First-principles data

[r2SCAN+rVV10//rev-vdW-DF2] the reaction SiH3N(CH3)2* → SiH2N(CH3)2* + H* on Si-terminated PtSi(011) (axes b < a < c) precovered with 6.3 Cl per nm², 1.58 nm² cell (remark: the same calculation in rev-vdW-DF2 missed its lab check on clean surfaces' barriers): forward activation barrier from the adsorbed reactant = 0.90 eV, Ea,app (from the gas-phase reactant) = 0.53 eV
[RPBE//rev-vdW-DF2] reaction Ru(acac)3* → Ru(CH3C(O)CC(CH3)O)(acac)2* + H* on Al-terminated RuAl(100) precovered with 2.5 CH3 per nm², 1.61 nm² cell, acac: acetylacetonate: forward activation barrier from the adsorbed reactant = 2.61 eV, ETS(covered) − ETS(clean), both relative to the gas phase = -0.19 eV
[rev-vdW-DF2] the reaction CH3CH2OH* → CH3CHOH* + H* on Mo(110) precovered with 2.3 (Cp) per nm², 1.75 nm² cell (remark: this method missed its lab check on clean surfaces' barriers): forward activation barrier from the adsorbed reactant = 0.79 eV, activation barrier for the back reaction starting from separately adsorbed products = 1.22 eV
[RPBE//rev-vdW-DF2] reaction Ru(CH2CHCH2)2(cod)* → Ru(CH2CHCH2)2* + cod* on Ru(0001) precovered with 7.5 O per nm², 1.59 nm² cell, cod: 1,5-cyclooctadiene (remark: the reactant is unbound in this method, so this means little): forward activation barrier from the adsorbed reactant = 1.90 eV
[r2SCAN+rVV10//rev-vdW-DF2] the reaction SiH3Cl* → SiH2Cl* + H* on Si-terminated MnP-type RhSi(011) (axes b < a < c) precovered with 8.8 Cl per nm², 1.58 nm² cell (remark: the same calculation in rev-vdW-DF2 missed its lab check on clean surfaces' barriers): forward activation barrier from the adsorbed reactant = 0.58 eV, Ea,app (from the gas-phase reactant) = 0.28 eV
[RPBE//rev-vdW-DF2] IrCl3(a) → IrCl2(a) + Cl(a) on the Ir(111) surface with a preadsorbed boron density of 21.3 atoms/nm², cell cross-section 1.03 nm^2 (remark: the surface itself rearranges; it may split as it lands; the barrier may be too high, as the path starts above the reactants' lowest state; the saddle has no imaginary mode on a rigid slab; the search may have missed a lower arrangement of the layer): forward activation barrier from the adsorbed reactant = 0.42 eV
[r2SCAN+rVV10//rev-vdW-DF2] bond scission in SiH3N(CH3)2* to give N(CH3)2* and SiH3* on Si-terminated Mo3Si(110) with a pre-existing Cl adlayer of 8.9 atoms per nm², cell cross-section 1.35 nm^2 (remark: the same calculation in rev-vdW-DF2 missed its lab check on clean surfaces' barriers; the surface itself rearranges; the layer rearranges into a higher form than its reference, and a lower one may exist): forward activation barrier from the adsorbed reactant = 3.22 eV, Ea,app (from the gas-phase reactant) = 2.70 eV
[optB88-vdW//rev-vdW-DF2] reaction Al(N(CH3)2)Cl2* → Al(N(CH3)2)Cl* + Cl* on Al/Cu-terminated η2-CuAl(001) (axes b < c < a) (remark: the same calculation in rev-vdW-DF2 missed its lab check): forward activation barrier from the adsorbed reactant = 0.34 eV, Ea,app (from the gas-phase reactant) = -2.40 eV